DFT-HSE06 gives B_Si + H near the SiO2/Si(001) interface (model 2) (0.6 Å into the amorphous SiO2 from interface 1) (remark: one site in one model; shallow levels aren't counted) a most stable charge state over the full Si bandgap of 0.00 e.